{"formula": "W on a Ru site at the Σ7 (321)[-111] symmetric tilt grain boundary of CsCl-structured RuAl", "case": "solute on the most highly compressed Ru site, 1.00 nm² of boundary per solute atom", "xc": "r2SCAN", "remark": "not checked against measurements", "E_seg relative to a substitutional site in bulk RuAl (negative if bound) [eV]": -0.33}
{"formula": "atom of copper replacing ruthenium at the coincidence interface joining the (110) face of RuAl to the (0001) face of titanium", "case": "most compressed Ru site substituted, 1.26 nm² of interface per solute atom, supercell of 10:18 surface unit cells, rotated 5.3°, strain on Ti -2.2% and -4.2%", "xc": "r2SCAN", "remark": "not checked against measurements; an idealized interface, with no sites tried inside the Ti", "E_seg relative to a substitutional site in bulk RuAl (negative if bound) [eV]": 0.12}